r2SCAN run on As1 Ga1 (space group F-43m, #216), substitutional Cu on the Ga site at the As core of the Lomer edge dislocation, Burgers vector 1/2⟨110⟩, line along ⟨110⟩, glide plane (001), core structure: 5/7 ring, one defect per 16.0 Å of line (remark: this method missed its lab check in Si; includes the potential of a charged line, which depends on the cell; the crystal between the cell's cores is strongly sheared) finished: defect–dislocation binding energy at E_F = E_V + 0.24 eV, positive for attraction = 1.09 eV, defect–dislocation binding energy at E_F = E_V + 0.37 eV, positive for attraction = 1.22 eV
r2SCAN run on C1 Si1 (space group P63mc, #186), Cl replacing C at an edge-type threading dislocation with an a-type Burgers vector, 4H form, slip vector 1/3⟨11-20⟩ on (1-100), line sense along [0001], best core structure found by energy, defect repeat distance along the line 10.1 Å (remark: this method missed its lab check in Si; may not be converged with the cell's size; a better reconstructed core would probably bind less) finished: defect–dislocation binding energy at E_F = E_V + 0.69 eV, positive for attraction = 4.93 eV, defect–dislocation binding energy at E_F = E_V + 1.38 eV, positive for attraction = 6.29 eV
HSE06 on r²SCAN geometries run on Si (space group Fd-3m), interstitial Zn at the 90° Shockley partial, Burgers vector 1/6⟨112⟩, line along ⟨110⟩, glide plane (111), core structure: glide set, with the single-period reconstruction, one defect per 15.4 Å of line (remark: the same calculation in r2SCAN missed its lab check; the clean core has a lower form, which was corrected for) finished: defect–dislocation binding energy at midgap E_F, q = 0 at the core and q = +1 in the bulk, positive for attraction = 0.88 eV, binding energy to the dislocation in charge state +2 (positive = attractive) = 0.60 eV, binding energy to the dislocation in charge state +1 (positive = attractive) = 0.79 eV, binding energy to the dislocation in charge state 0 (positive = attractive) = 1.04 eV